DFT results

Ca2H13B3 (#1), gap: HSE06 by the Bethe-Salpeter equation (on r2SCAN's bands, from HSE06's gap) -> optical gap (first bright exciton, based on the HSE06 fundamental gap) 3.54 eV
S2O7I6Cl4 (#1), gap: HSE06 by the Bethe-Salpeter equation (on r2SCAN's bands, from HSE06's gap) -> optical gap (first bright exciton, based on the HSE06 fundamental gap) 1.81 eV
AuRbCl2 (#140), gap: HSE06 by the Bethe-Salpeter equation (on r2SCAN's bands, from HSE06's gap) -> optical gap (first bright exciton, based on the HSE06 fundamental gap) 4.02 eV